Task: estimate the transition-state theory on r²SCAN+rVV10 result for the reaction SiH3CH3(g) → SiH3* + CH3* (dissociative adsorption) at two neighbouring top atoms (bare Si and bare Si) on otherwise H-passivated Si(111) surface (lateral cell area of 1.15 nm²) (remark: this method missed its lab check on barriers).
Answer: log10 of the rate of crossing the barrier in s⁻¹ (from the gas at 1 Torr, per free site, 400 °C) -3.6, log10 of the rate of crossing the barrier in s⁻¹ (from the gas at 1 Torr, per free site, 600 °C) -2.3, log10 of the rate of crossing the barrier in s⁻¹ (from the gas at 1 Torr, per free site, 800 °C) -1.5, log10 of the rate of crossing the barrier in s⁻¹ (from the gas at 1 Torr, per free site, 1000 °C) -0.9, log10 of the rate constant of crossing the barrier in s⁻¹ (from the adsorbed state, 400 °C) 4.6 and log10 of the rate constant of crossing the barrier in s⁻¹ (from the adsorbed state, 600 °C) 6.2

Q: What does transition-state theory on ωB97M-V//r²SCAN+rVV10 give for the ligand transfer F* + AlCl3 → Cl* + AlFCl2, which hands Cl to a top Si atom (originally bonded to 3 O and 1 F) on α-cristobalite SiO2(101) with 4.9 F per nm² (1.63 nm² cell) (remark: r2SCAN+rVV10 missed its lab check on barriers; a higher saddle may lie on the way; the products lie above the transition state)?
A: The log10 of the rate of crossing the barrier in s⁻¹ (from the gas at 1 Torr, per free site, 150 °C) is -2.6, the log10 of the rate of crossing the barrier in s⁻¹ (from the gas at 1 Torr, per free site, 250 °C) is -1.9, the log10 of the rate of crossing the barrier in s⁻¹ (from the gas at 1 Torr, per free site, 350 °C) is -1.5, the log10 of the rate constant of crossing the barrier in s⁻¹ (from the adsorbed state, 150 °C) is 1.3, the log10 of the rate constant of crossing the barrier in s⁻¹ (from the adsorbed state, 250 °C) is 3.3 and the log10 of the rate constant of crossing the barrier in s⁻¹ (from the adsorbed state, 350 °C) is 4.7.